| Compound | Symmetry | Functional | c<sub>44</sub> [GPa] | ν<sub>VRH</sub> | Speed of sound (longitudinal, polycrystalline) [km/s] | v<sub>t</sub> (polycrystal) [km/s] | Debye characteristic temperature from elastic data [K] |
|---|---|---|---|---|---|---|---|
| Zr6FeSb2 | P-62m | MACE-MPA-0 (machine-learned potential) | 70.94 | 0.286 | 5.061 | 2.770 | 332.1 |